Computed values

r²SCAN gives As2TeSe2 (R3m) a volume of 25.7 Å³/atom. r²SCAN gives Ca2 P2 Sr1 (No. 164) a volume of 28.6 Å³/atom.